Q: What does r2SCAN+rVV10 give for Ir2S3 in Pbcn?
A: The net magnetic moment μ is 0.00 μB/atom.

Q: What does r2SCANh give for AgDySe₂ in P2₁2₁2₁ (remark: 4f moments left out)?
A: The net magnetic moment μ is 0.00 μB/atom.

Task: estimate the r²SCAN result for RuMo2Se4 in P-1.
Answer: net magnetic moment μ 0.00 μB/atom

Task: estimate the HSE06 result for ZnO2 in Pa-3.
Answer: net magnetic moment μ 0.00 μB/atom

Task: estimate the r²SCAN result for InCo₆Ti₅ in Cmmm.
Answer: net magnetic moment μ 0.42 μB/atom

Q: What does r²SCAN give for MnCu4In in P63mc?
A: The net magnetic moment μ is 0.71 μB/atom.

Q: What does r2SCAN+U give for ScCu₆O₈ in Fm3̄m (remark: the magnetic order is undecided)?
A: The net magnetic moment μ is 0.07 μB/atom.

Task: estimate the r²SCAN result for EuNa₂GeS₄ in I4̄2m (remark: the magnetic order is undecided).
Answer: net magnetic moment μ 0.88 μB/atom

Q: What does r²SCAN give for Pd₃Ba₂ in Cmce?
A: The net magnetic moment μ is 0.00 μB/atom.

Task: estimate the HSEsol result for half-Heusler GaLiSi.
Answer: net magnetic moment μ 0.00 μB/atom

Q: What does r²SCAN give for Fe₂Ta in P6₃/mmc?
A: The net magnetic moment μ is 1.43 μB/atom.

Q: What does r²SCAN give for Zn₂PI in Pna2₁?
A: The net magnetic moment μ is 0.00 μB/atom.